DFT results

reaction CH3C(CH2)CH2* + O* → tmm* + OH* on Mo(111), tmm: trimethylenemethane; harmonic transition-state theory on RPBE//rev-vdW-DF2; log10 of the forward rate constant in s⁻¹ at 200 °C, per site at unit coverages: 6.5; log10 of the forward rate constant in s⁻¹ at 300 °C, per site at unit coverages: 7.5; log10 of the forward rate constant in s⁻¹ at 400 °C, per site at unit coverages: 8.3; log10 of the site-normalized backward rate constant in s⁻¹ at unit coverages, 300 °C: 7.4
reaction Ru(CH3C(O)CHC(CH2)O)(acac)2* → Ru(acac)2* + CH3C(O)CHC(CH2)O* on Ru(0001) precovered with 15.7 Si per nm², 1.59 nm² cell, acac: acetylacetonate; harmonic transition-state theory on RPBE//rev-vdW-DF2 (remark: the search may have missed a lower arrangement of the layer); log10 of the rate constant of the forward reaction in s⁻¹ at 200 °C: 9.6; log10 of the rate constant of the forward reaction in s⁻¹ at 300 °C: 10.1; log10 of the rate constant of the forward reaction in s⁻¹ at 400 °C: 10.5; log10 of the site-normalized backward rate constant in s⁻¹ at unit coverages, 300 °C: -19.5
dissociation step *NH2NH → *NH2 + *NH on the (111) facet of Rh; harmonic transition-state theory on RPBE//rev-vdW-DF2; log10 of the rate constant of the forward reaction in s⁻¹ at 200 °C: 7.1; log10 of the rate constant of the forward reaction in s⁻¹ at 300 °C: 8.3; log10 of the rate constant of the forward reaction in s⁻¹ at 400 °C: 9.1; log10 of the site-normalized backward rate constant in s⁻¹ at unit coverages, 300 °C: -2.8